- TiS2 (P42/mnm): vdW-DF3-opt2 lowest optical phonon at the zone centre (negative if imaginary) 41.68 cm⁻¹
- 2H-TaS2 (#194): DFT-r2SCAN computed band gap 0.00 eV
- Au2CuSbSe4 (#82): DFT-r2SCAN density 7.315 g/cm³, mean distance to the nearest neighbour 2.470 Å, lattice constant a 5.938 Å, lattice constant c 11.53 Å, mean distance from Cu to its 4 nearest neighbours 2.391 Å, mean distance from Au to its 4 nearest neighbours 2.593 Å
- NbTi3N4 (#221): DFT-PBEsol (remark: without LO-TO splitting) highest zone-center phonon 580 cm-1
- TiAg4Te4 (#121), (110)-plane biaxial strain: -3%: DFT-r2SCAN lattice constant a 6.455 Å, lattice constant c 12.33 Å, density 6.408 g/cm³, mean distance to the nearest neighbour 2.700 Å, shortest distance from Te to its first shell of neighbours 2.656 Å, longest distance from Te to its first shell of neighbours 2.845 Å
- Ba4Sb2O (#107): DFT (LDA) computed band gap 0.67 eV
- Ta6NiPt (Pm-3): DFT-r2SCAN highest zone-centre vibration of the computed cell 270.6 cm⁻¹, energy of mixing from Ta3Pt and Ta3Ni in the Pm-3n structure -3.393 meV/atom
- ordered SiMo0.5W0.5O5 (#2): DFT-HSE06 volume 12.8 Å³/atom
- Al3As2Sb (#156): DFT-r2SCAN volume 25.0 Å³/atom
- ordered PbSi1.5Ge0.5C2 (#119): DFT-HSE06 volume 15.0 Å³/atom
- V4GaGeC2 (P-6m2): DFT-r2SCAN lattice constant a 2.960 Å, lattice constant c 12.39 Å, density 6.536 g/cm³, mean distance to the nearest neighbour 2.176 Å
- AlAgSeTe (#24): DFT-PBEsol formation energy -0.42 eV/atom
- Hf4AsN2S (P-6m2): PET-OMat-S (machine-learned potential) bulk modulus 174 GPa
- Sb2O2S (C2/c): SevenNet-l3i5 (machine-learned potential) (remark: doubtful: it relaxed to a cell whose proportions differ from the given one's by over 8%; without LO-TO splitting) highest zone-center phonon 521 cm-1
- ordered Mg0.6Cd0.4Se (#119), in the Mg3Hg2Se5 lattice: DFT-r2SCAN (remark: without LO-TO splitting) highest zone-center phonon 318 cm-1
- Al6Cu2PtRu3 (#107): PET-MAD-S 1.6 (machine-learned potential) elastic Debye temperature 487.1 K
- WFr2OCl5 (#107), (001)-plane biaxial strain: +1%: DFT-PBEsol energy relative to the unstrained cell 0.385 meV/atom, mean in-plane stress, positive in tension 0.162 GPa
- ordered Cd0.5Zn0.5Se (#8): DFT-r2SCAN volume 25.6 Å³/atom
- BaScTe3 (C2/m): optB88-vdW (remark: doubtful: it relaxed to a cell whose proportions differ from the given one's by over 8%) hole mass (harmonic mean over directions) 0.653 m_e
- ordered BeZnS0.5Te1.5 (#25): DFT-PBEsol hole mass (harmonic mean over directions) 0.282 m_e, shear modulus (Hill average) 32.74 GPa, Young's modulus (Hill average) 83.34 GPa, Poisson's ratio (Hill average) 0.273, longitudinal speed of sound in a polycrystal 4.509 km/s
- In5PtZr (#123): PET-MAD-S 1.6 (machine-learned potential) (remark: without LO-TO splitting) highest zone-center phonon 169 cm-1
- Al4Rh2Ru (#65): DFT-PBEsol formation energy -0.77 eV/atom
- K5H4I (#71): PBEsol+D3 formation energy -0.60 eV/atom
- BiIn4Sb3 (#107), at 0.5 GPa: DFT-r2SCAN lattice constant a 6.804 Å, lattice constant c 10.32 Å, density 7.184 g/cm³, mean distance to the nearest neighbour 2.992 Å, shortest distance from Sb to its first shell of neighbours 2.981 Å, longest distance from Sb to its first shell of neighbours 2.989 Å